Simulation summary

When the S$_{6}$ScTa$_{2}$(001) surface [C2/m] is calculated with r2SCAN+rVV10, the surface energy γ is 0.18 J/m2.
When the BeLaSi(10$\bar{1}$1) surface [P6$_{3}$/mmc] is calculated with r2SCAN, the surface energy γ is 1.33 J/m2.
We ran r2SCAN+rVV10 on the (001) surface of gamma-GeTe [Pnma] and found that its surface energy γ is 0.37 J/m2.
When the (010) surface of Ag3SnGe3SiP6 [Cm] is calculated with r2SCAN+rVV10 (remark: may be polar), the surface energy γ is 1.03 J/m2.
We ran r2SCAN on the (110) surface of Sr3Al2O6 [P21212] and found that its surface energy γ is 1.12 J/m2.
We ran r2SCAN on the (10-17) surface of Sc3Zr2N4 [R-3m] and found that its surface energy γ is 1.59 J/m2.
When the Fe$_{2}$WZn(210) surface [Fm$\bar{3}$m] is calculated with r2SCAN, the surface energy γ is 2.72 J/m2.
We ran r2SCAN on the CSi(100) surface [Pbca] and found that its surface energy γ is 2.57 J/m2. Experimentally, CSi (phase not stated) has a mean surface energy of 2.8 J/m² (ceramic).